Computed values

Formula & System & Theory & Remark & Result \\
\hline
a-HfO$_2$:OH (6.7 per nm²) with Mo(cht)(CO)$_2$* from the Mo(cht)(CO)$_3$ → Mo(cht)(CO)$_2$* + CO step & reaction Mo(cht)(CO)2* + H2 → Mo(cht)(CO)(H2)* + CO (with further changes of bonds), 1.19 nm² cell, gas at 10 Pa & transition-state theory on optB88-vdW//r²SCAN+rVV10 & not checked against measurements; a higher saddle may lie on the way; a lower path may exist; one patch of a glass that a learned potential made; other bonds change too; the precursor's own reaction is doubtful; the reference surface relaxed to a lower form; the surface rearranged as it relaxed; with estimated vibrations & log10 of the site-normalized net reaction rate in s⁻¹ at 150 °C, with competing channels neglected -27.3; log10 of the site-normalized net reaction rate in s⁻¹ at 250 °C, with competing channels neglected -21.5; log10 of the site-normalized net reaction rate in s⁻¹ at 350 °C, with competing channels neglected -17.5; log10 of the site-normalized net reaction rate in s⁻¹ at 450 °C, with competing channels neglected -14.7 \\
TiN(111), with a full layer of O in the places of the next N, and H on one O in three, carrying the product of O-H* + RuCpEt(CO)2 → O-RuEt(CO)2* + CpH & reaction RuEt(CO)2* + H2 → RuH(CO)2* + C2H6, 0.93 nm² cell & r²SCAN+rVV10 & the precursor's own reaction is doubtful & d$_{TS}$(H–C) of the bond formed in the reaction 1.44 Å; d$_{TS}$(Ru–H) of the bond formed in the reaction 1.67 Å; transition-state distance of the cleaved H-H bond 1.17 Å; d$_{TS}$(Ru–C) of the bond cleaved in the reaction 2.27 Å; lower bound on the imaginary frequency of the transition state 994 cm^-1; ZPE(TS) − ZPE(separated reactants) 0.13 eV \\
pristine W(110) & reaction [C8H17S]* + HfCp(NMe2)3 → NMe2* + [C8H17S]Hf(C5H5)(NMe2)2 (HfCp(NMe2)3 = (cyclopentadienyl)tris(dimethylamido)hafnium) at a full inhibitor layer of 1-octanethiol (bound by OctSH → C8H17S* + ½ H2; 6.1 per nm²), 1.48 nm² cell, gas at 10 Pa & transition-state theory on optB88-vdW//r²SCAN+rVV10 & not checked against measurements; an inhibitor lifts off the surface, over an unknown barrier; from a constrained structure, not a true saddle; with estimated vibrations & Arrhenius activation energy E$_a$ with the adsorbed state as initial state, T = 250 °C 10.80 eV; log10 of the surface reaction rate constant relative to the adsorbed state, k in s⁻¹, T = 250 °C -95.9; log10 γ (γ = reaction probability per collision) at 250 °C -109.4 \\
amorphous SiO2 with 4.1 OH per nm² & reaction AlHMe2 → AlC2H6* + H* (AlHMe2 = hydridodimethylaluminium) at a full inhibitor layer of (dimethylamino)trimethylsilane (bound by SiMe3(NMe2) + H* → SiC3H9* + C2H7N; 2.8 per nm²), 1.45 nm² cell & r²SCAN+rVV10 & not checked against measurements; one patch of a glass that a learned potential made; the slab has a lower form & transition-state energy referenced to the reactants at infinite separation -0.12 eV; activation barrier from the adsorbed state 0.68 eV; inhibitor-induced shift in transition-state energy (inhibited minus uninhibited surface, each at its best site) 0.06 eV; final-state energy with products adsorbed, relative to reactants at infinite separation -2.25 eV \\
bare cubic TaN(100), distorted & pentakis(dimethylamido)tantalum adsorbed, 1.54 nm² cell & r²SCAN+rVV10 & the adsorbed molecule has a nearly broken bond; the ideal slab's distortion is peculiar to this cell & shortest tantalum–nitrogen distance, from the molecule to the surface 2.09 Å; shortest nitrogen–tantalum distance, from the molecule to the surface 2.22 Å; percentage elongation of the most stretched Ta-N bond of the adsorbate 23 %; net QTAIM (Bader) charge of the adsorbed species -0.29 e \\
amorphous Ta2O5 with 4.7 OH per nm², carrying the product of O-H* + Ru(acac)3 → O-Ru(acac)2* + Hacac & H2 adsorbed, 1.27 nm² cell & transition-state theory on rev-vdW-DF2//r²SCAN+rVV10 & not checked against measurements; a structure isn't fully relaxed; one patch of a glass that a learned potential made; the slab has a lower form & activation energy for molecular desorption from the Arrhenius equation at 250 °C 0.50 eV; log10 of the molecular desorption rate constant in s⁻¹ at 150 °C 9.3; log10 of the molecular desorption rate constant in s⁻¹ at 250 °C 10.4; log10 of the molecular desorption rate constant in s⁻¹ at 350 °C 11.2; log10 of the molecular desorption rate constant in s⁻¹ at 450 °C 11.7 \\
bare Cu(111) & reaction HfCl4 → HfCl3* + Cl* at a full inhibitor layer of 1-hexene (bound by BuCHCH2 → C6H11* + ½ H2; 2.7 per nm²), less one molecule per cell,, 1.48 nm² cell, gas at 10 Pa & transition-state theory on r²SCAN+rVV10 & not checked against measurements; the inhibitors move aside, over an unknown barrier; the product can fall back, so it assumes a further step that takes 1 s; with estimated vibrations & log10 of the site-normalized net reaction rate in s⁻¹ at 150 °C, with competing channels neglected -1.4; log10 of the site-normalized net reaction rate in s⁻¹ at 250 °C, with competing channels neglected -0.9; log10 of the site-normalized net reaction rate in s⁻¹ at 350 °C, with competing channels neglected -1.2 \\
bare Ru(0001) & reaction [C6H13S]* + Ru(EtCp)2 → EtCp* + [C6H13S]Ru(EtCp) (Ru(EtCp)2 = bis(ethylcyclopentadienyl)ruthenium) at a full inhibitor layer of hexanethiol (bound by HexSH → C6H13S* + ½ H2; 5.7 per nm²), less one molecule per cell,, 1.57 nm² cell, gas at 10 Pa & transition-state theory on rev-vdW-DF2//r²SCAN+rVV10 & not checked against measurements; an inhibitor lifts off the surface, over an unknown barrier; from a constrained structure, not a true saddle; includes a rearrangement of the surface; the top may be a constrained point on the way into the layer; with estimated vibrations & log10 of the surface reaction rate constant relative to the adsorbed state, k in s⁻¹, T = 250 °C -21.5 \\
disordered RuO2 layer on Ru(0001), with 3.8 OH per nm² (a model of ruthenium's native oxide) & MoCl5 adsorbed on a full inhibitor layer of butanethiol (bound by BuSH + OH* → C4H9S* + H2O; 3.8 per nm²), 1.57 nm² cell & transition-state theory on optB88-vdW//r²SCAN+rVV10 & not checked against measurements; its electronic state is in doubt; one patch of a glass that a learned potential made; the adsorbed precursor is ionized, so this holds only at about one per cell; with estimated vibrations & activation energy for molecular desorption from the Arrhenius equation at 400 °C 1.24 eV; log10 of the molecular desorption rate constant in s⁻¹ at 250 °C 4.9; log10 of the molecular desorption rate constant in s⁻¹ at 400 °C 7.6; log10 of the molecular desorption rate constant in s⁻¹ at 550 °C 9.2 \\
(0001) face of beta-Si$_3$N$_4$ with a mixed termination of 6.0 Cl and 6.0 NH per square nanometre & reaction Cl* + MoF6 → F* + MoF5Cl, 1.50 nm² cell & r²SCAN+rVV10 & this method missed its lab check on barriers & activation barrier from the adsorbed state 1.69 eV; transition-state energy referenced to the reactants at infinite separation 1.44 eV \\
bare Mo(110) & reaction MoO2Cl2 → MoOCl2* + O* at a full inhibitor layer of butanethiol (bound by BuSH → C4H9S* + ½ H2; 5.9 per nm²), less one molecule per cell,, 1.54 nm² cell & r²SCAN+rVV10 & not checked against measurements & final-state energy with products adsorbed, relative to reactants at infinite separation -4.15 eV \\
pristine Co(0001) & reaction Mo(NtBu)2(NMe2)2 → Mo(NtBu)(NMe2)2* + NtBu* (Mo(NtBu)2(NMe2)2 = bis(tert-butylimido)bis(dimethylamido)molybdenum), 1.47 nm² cell & r²SCAN+rVV10 & not checked against measurements & reaction energy from the separated reactants to the adsorbed products, with the surface annealed -3.91 eV \\
a-Al$_2$O$_3$ slab with 7.2 surface OH per nm² & reaction O-[C3H9Si]* + ZnEt2 → O-ZnEt* + [C3H9Si]Et (ZnEt2 = diethylzinc) at a full inhibitor layer of (dimethylamino)trimethylsilane (bound by SiMe3(NMe2) + H* → SiC3H9* + C2H7N; 2.7 per nm²), less one molecule per cell,, 1.11 nm² cell, gas at 10 Pa & transition-state theory on ωB97M-V//r²SCAN+rVV10 & not checked against measurements; one patch of a glass that a learned potential made; the slab has a lower form; with estimated vibrations & log10 of the site-normalized net reaction rate in s⁻¹ at 150 °C, with competing channels neglected -16.8; log10 of the site-normalized net reaction rate in s⁻¹ at 250 °C, with competing channels neglected -13.1; log10 of the site-normalized net reaction rate in s⁻¹ at 350 °C, with competing channels neglected -11.2 \\
amorphous MoO$_3$ with 4.1 × 10¹⁴ OH/cm² (model of Mo native oxide) & reaction [C2H5O]* + HfCl4 → Cl* + [C2H5O]HfCl3 at a full inhibitor layer of ethanol (bound by EtOH + OH* → C2H5O* + H2O; 3.4 per nm²), 1.46 nm² cell, gas at 10 Pa & transition-state theory on rev-vdW-DF2//r²SCAN+rVV10 & not checked against measurements; from a constrained structure, not a true saddle; one patch of a glass that a learned potential made; with estimated vibrations & Arrhenius activation energy E$_a$ with the adsorbed state as initial state, T = 250 °C 1.04 eV; log10 of the surface reaction rate constant relative to the adsorbed state, k in s⁻¹, T = 250 °C 3.1; base-10 logarithm of the reverse rate coefficient in s⁻¹ at 250 °C 9.8; log10 γ (γ = reaction probability per collision) at 250 °C -1.0 \\
hexagonal La$_2$O$_3$(0001) surface with a hydroxyl density of 10.0 OH/nm² & reaction O-H* + Ru(EtCp)2 → O-Ru(EtCp)* + EtCpH (Ru(EtCp)2 = bis(ethylcyclopentadienyl)ruthenium), 1.20 nm² cell & optB88-vdW//r²SCAN+rVV10 & not checked against measurements; the slab has a lower form; the surface has many forms, and lower ones may exist & final-state energy with products adsorbed, relative to reactants at infinite separation 0.62 eV; reaction energy from the separated reactants to the separated products 1.41 eV; desorption energy of the gaseous by-product 0.79 eV \\
bare CoSi$_2$(111) slab with a Si-Co-Si top trilayer & reaction Hf(NMe2)4 → Hf(NMe2)3* + NMe2* (Hf(NMe2)4 = tetrakis(dimethylamido)hafnium) at a full inhibitor layer of aniline (bound by aniline → C6H6N* + H*; 3.6 per nm²), less one molecule per cell,, 1.10 nm² cell, gas at 10 Pa & transition-state theory on optB88-vdW//r²SCAN+rVV10 & not checked against measurements; from a constrained structure, not a true saddle; the product can fall back, so it assumes a further step that takes 1 s; with estimated vibrations & log10 of the site-normalized net reaction rate in s⁻¹ at 150 °C, with competing channels neglected -36.9; log10 of the site-normalized net reaction rate in s⁻¹ at 250 °C, with competing channels neglected -33.9; log10 of the site-normalized net reaction rate in s⁻¹ at 350 °C, with competing channels neglected -31.8 \\